1. tetragonal WSi2 [I4/mmm], palladium diffusing by the vacancy mechanism, replacing silicon, with a silicon-site vacancy as its partner: optB86b-vdW on r2SCAN geometries (remark: not checked against measurements; may not be converged with the cell's size) vacancy–solute binding energy, positive for attraction -0.28 eV
2. hexagonal TaB2 [P6/mmm], germanium diffusing by the vacancy mechanism, replacing tantalum, with a tantalum-site vacancy as its partner: RPBE on r2SCAN geometries (remark: not checked against measurements) vacancy–solute binding energy, positive for attraction 0.04 eV
3. RuSi [Pm-3m], Li migration by the vacancy mechanism, on Si's site, paired with a vacancy of Si: PBEsol on r2SCAN geometries (remark: not checked against measurements; may not be converged with the cell's size) vacancy–solute binding energy, positive for attraction -0.40 eV
4. trigonal Ni2Al3 [P-3m1], cobalt diffusing by the vacancy mechanism, replacing aluminum, with an aluminum-site vacancy as its partner: r2SCAN meta-GGA (remark: not checked against measurements; the host rearranges differently round the pair and the lone vacancy; in the lowest pair an atom of Ni has filled the Al vacancy and left its own site empty) vacancy–solute binding energy, positive for attraction 0.06 eV
5. hexagonal HfB2 [P6/mmm], beryllium diffusing by the vacancy mechanism, replacing hafnium, with a hafnium-site vacancy as its partner: optB86b-vdW on r2SCAN geometries (remark: not checked against measurements; may not be converged with the cell's size) vacancy–solute binding energy, positive for attraction 0.21 eV
6. cubic OsAl [Pm-3m], gold diffusing by the vacancy mechanism, replacing aluminum, with an aluminum-site vacancy as its partner: optB86b-vdW on r2SCAN geometries (remark: not checked against measurements; a lower, disordered structure isn't counted; in the lowest pair an atom of Os has filled the Al vacancy and left its own site empty) vacancy–solute binding energy, positive for attraction 0.62 eV
7. hexagonal WC [P-6m2], tin diffusing by the vacancy mechanism, replacing tungsten, with a tungsten-site vacancy as its partner: optB86b-vdW on r2SCAN geometries (remark: not checked against measurements) vacancy–solute binding energy, positive for attraction 0.85 eV
8. tetragonal Ru2Al3 [I4/mmm], zirconium diffusing by the vacancy mechanism, replacing aluminum, with an aluminum-site vacancy as its partner: optB86b-vdW on r2SCAN geometries (remark: not checked against measurements; a lower, disordered structure isn't counted) vacancy–solute binding energy, positive for attraction 0.03 eV
9. tetragonal Ti2CN [I4_1/amd], zirconium diffusing by the vacancy mechanism, alloy with ordered site occupancy, diffusing atom at a Ti lattice site, forming a pair with a missing Ti atom: RPBE on r2SCAN geometries (remark: not checked against measurements) vacancy–solute binding energy, positive for attraction 0.13 eV
10. cubic TaC [Fm-3m], hafnium diffusing by the vacancy mechanism, replacing tantalum, with a tantalum-site vacancy as its partner: optB86b-vdW on r2SCAN geometries (remark: not checked against measurements) vacancy–solute binding energy, positive for attraction -0.03 eV
11. cubic ScAl [Pm-3m], sodium diffusing by the vacancy mechanism, replacing aluminum, with an aluminum-site vacancy as its partner: PBEsol on r2SCAN geometries (remark: not checked against measurements) vacancy–solute binding energy, positive for attraction -0.04 eV
12. hexagonal ZrB2 [P6/mmm], palladium diffusing by the vacancy mechanism, replacing zirconium, with a zirconium-site vacancy as its partner: RPBE on r2SCAN geometries (remark: not checked against measurements; may not be converged with the cell's size) vacancy–solute binding energy, positive for attraction 0.21 eV
13. NbSi2 [P6222], Hf migration by the vacancy mechanism, on Nb's site, paired with a vacancy of Nb: RPBE on r2SCAN geometries (remark: not checked against measurements) vacancy–solute binding energy, positive for attraction 0.12 eV
14. Ti3SiC2 [P63/mmc], Cr migration by the vacancy mechanism, on Si's site, paired with a vacancy of Si: r2SCAN meta-GGA (remark: not checked against measurements) vacancy–solute binding energy, positive for attraction -0.04 eV
15. tetragonal Nb4N3 [I4/mmm], zinc diffusing by the vacancy mechanism, replacing niobium, with a niobium-site vacancy as its partner: optB86b-vdW on r2SCAN geometries (remark: not checked against measurements) vacancy–solute binding energy, positive for attraction 0.20 eV
16. TiSi [Pnma], Be migration by the vacancy mechanism, on Si's site, paired with a vacancy of Si, axes b < c < a: PBEsol on r2SCAN geometries (remark: not checked against measurements) vacancy–solute binding energy, positive for attraction -0.08 eV